DFT results

We ran DFT-r2SCAN on Co diffusion by exchange with a vacancy in cubic TiC (space group #225) (on C's site, paired with a vacancy of C) and found that its QTAIM charge of Co in the ground-state configuration is -0.91 e, its Co magnetic moment in the lowest-energy configuration is 0.0 Bohr magnetons, its defect-induced volume change upon relaxation, lowest-energy state is 10.3 Å³, its shortest Co-Ti distance in the lowest-energy state is 2.06 Å and its shortest Co-C distance in the lowest-energy state is 2.18 Å. We ran ωB97M(2)//PBE0-D3(BJ) on gaseous RuBr (remark: spin-orbit coupling is treated only roughly) and found that its energy of the BS doublet above the quartet is 66.0 kJ/mol. We ran HSE06-D3(BJ)//r2SCAN+rVV10 on the reaction O-H* + MoO2Cl2 → O-MoOCl2(OH)* on amorphous Ta2O5 with 4.7 OH per nm² (1.27 nm² cell) (remark: r2SCAN+rVV10 missed its lab check on barriers; a lower path may exist; a proton moves first, over the path's highest saddle; includes a surface proton's move; one patch of a glass that a learned potential made; other bonds change too; the slab has a lower form) and found that its energy barrier with respect to the adsorbed state is 0.19 eV. When the gas-phase reaction MoOF4 + Si(NH2)4 → MoO(NHSi(NH2)3)F3 + HF (second reactant: a molecular model of an amino group; surface modeled: silicon nitride) is calculated with ωB97X-D3(BJ), the activation entropy at 298 K and 1 bar relative to the separated reactants on the singlet surface is -151.1 J/(mol K) and the ΔZPE‡ (singlet, relative to separated reactants) is -8.4 kJ/mol. We ran r2SCAN ΔSCF on r2SCAN+rVV10 geometries on a W atom (bonded to 6 F, and to O of the surface) of intact adsorbed WF6 on Mo(110) with one threefold-site O atom per two top-layer Mo atoms (2×1 periodicity) (coverage 0.89 per nm²) (remark: not checked against measurements; less sure for a transition metal in a compound) and found that its XPS chemical shift of W 4f7/2 vs. W bonded to 6 F in WF$_6$(g) (adsorbate-free surface work function added) is -5.72 eV, its initial-state (IS) shift of the W 4f7/2 core-electron binding energy from that of W attached to 6 F in gaseous WF$_6$, corrected by adding the adsorbate-free surface's work function is -1.03 eV and its core-hole screening part of ΔE$_B$(W 4f7/2) relative to W coordinated by 6 F in WF$_6$(g), with the adsorbate-free work function Φ added is -4.69 eV. When a surface Ru atom (bonded to H and 9 Ru, and to Si of the adsorbate; 1.2 Å below the adsorbate-free surface's top heavy atom) beside intact adsorbed SiH3(NiPr2) on Ru(0001), with a quarter layer of O in hcp hollows (2×2) (coverage 0.99 per nm²) is calculated with PBEsol ΔSCF on r2SCAN+rVV10 geometries (remark: its lab check passed, but had no case like this; at best metastable, as a reacted form is lower), the E$_B$(Ru 3d5/2) (E$_F$ = 0, calibrated to one experimental line) is 279.63 eV and the Ru 3d5/2 BE shift from the substrate signal is -0.36 eV. When interstitial H in θ-Al2O3 (space group C2/m) (charge 0, spin 1/2, about Cs symmetry, nucleus: O with 3 Al at 1.76 to 1.83 Å, 2.46 Å from the atom with the most spin) is calculated with r2SCAN on HSE06 geometries (remark: this charge is never the stable one), the quadrupolar coupling constant χ of oxygen-17 is 3.45 MHz and the site spin magnetisation (Voronoi-cell integration) is 0.042 electrons. We ran r2SCAN+rVV10 on the reaction Si-O + H2O → Si-OH + H-O of one molecule with one Si-O bond in organosilica glass (SiCOH) with equimolar CH3 and Si (model composition Si$_{22}$C$_{22}$O$_{33}$H$_{66}$) (at one 1.63 Å bond picked as typical, with the attacked Si bonded to 3 O and 1 C, and the leaving O to 2 Si at an angle of 130° to the bond) (remark: the glass is a bond-switching model) and found that its ΔZPE of the pre-reaction complex (vs. free molecule + bare glass) is 0.08 eV, its zero-point energy correction to the transition-state energy relative to the free gas and the empty glass is 0.00 eV and its change in zero-point energy on reaction (from the free molecule and the empty glass) is 0.11 eV.